First-principles data

When a Zn atom (bonded to 5 O at 1.98 to 2.15 Å) in amorphous InGaZnO₄ (sample 6, generated by quenching, no defect introduced) is calculated with r2SCAN (remark: such values missed their lab check; a learned potential made the glass), the C_Q (e²qQ/h) of ⁶⁷Zn is 15.4 MHz and the EFG tensor asymmetry is 0.52.